DFT results

Cd2HgSeTe2 in P3m1 | PBEsol | lattice constant a: 4.508 Å | lattice constant c: 11.01 Å
CoNiGeSi (001) in P21/m, monoclinic, 11.9 Å thin film | optB88-vdW (remark: doubtful: it includes the strain energy of another functional's geometry) | surface energy: 1.81 J/m2
ordered HfSTe0.5Se0.5 in P-1, triclinic | SCAN (remark: doubtful: it includes the strain energy of another functional's geometry) | energy of mixing from HfSSe and HfSTe in the C2/m structure: 4.149 meV/atom
ordered Si0.5Ge0.5 in Cm, monoclinic, Ge_{Si}× defect (next to 3 Ge and 1 Si), germanium-rich, 36 atoms/cell | r2SCAN (remark: doubtful: it includes the strain energy of another functional's geometry) | formation energy: 0.02 eV
HfZrNbGeO8 in Pm, monoclinic | PBEsol (remark: doubtful: the cell and its end members may not have kept one structure) | energy of mixing from HfZrNb2O8 and HfZrGe2O8 in the Pm structure: 21.10 meV/atom
LiNiGa2 in Fm-3m, cubic | r2SCAN | density of states within about 0.4 eV of the Fermi level: 0.234 states/eV per atom
Mg4ZnO5 in Immm, (001) surface, 22.6 Å film | rigid-ion Morse (force field) | surface energy: 2.04 J/m2
Mg2SiGeO6 in Cm | TPSS | electron effective mass: 0.40 m_e
ZrTaCN in P3m1 | rev-vdW-DF2 | density of states within about 0.2 eV of the Fermi level: 0.217 states/eV per atom | mean Fermi velocity: 5.315 10⁵ m/s
Li3Al2GaO6 in C2/m, monoclinic | PBE | volume: 8.7 Å³/atom
KNaSe in F-43m, (110) surface, 12.9 Å film | PBEsol | ionization potential: 3.99 eV
lead chloride iodide (PbICl), nanosheet | PBE (remark: doubtful) | ionization potential: 6.58 eV